DFT (PBE) run on WMoN2 [P-6m2], P-6m2 order with 62% unlike pairs finished: ΔEf = -0.22 eV atom⁻¹
DFT (PBEsol) run on orthorhombic lead palladium oxide [Imma, orthorhombic] finished: ΔEf = -0.84 eV atom⁻¹